Task: estimate the r2SCAN meta-GGA result for PtPdCo3Ni in R3m.
Answer: theoretical density 12.02 g/cm^3, mean nearest-neighbour distance 2.484 Å, a-axis lattice constant 4.726 Å, cell length c 11.50 Å, average distance between Ni and its 6 nearest neighbours 2.353 Å and average distance between Co and its 6 nearest neighbours 2.360 Å

Task: estimate the r2SCAN meta-GGA result for Al₂MoNb in P4/mmm.
Answer: theoretical density 6.338 g/cm^3, mean nearest-neighbour distance 2.754 Å, a-axis lattice constant 3.895 Å, cell length c 4.193 Å and mean distance between the molybdenum site and the 12 closest atoms 2.826 Å